Task: estimate the r2SCAN+rVV10 result for the tetragonal CuGaS$_{2}$(110)/pyrochlore La$_{2}$Zr$_{2}$O$_{7}$(110) interface.
Answer: work of separation 0.777 J/m², d$_{min}$ (film–substrate) 1.86 Å and interface dipole potential 1.54 eV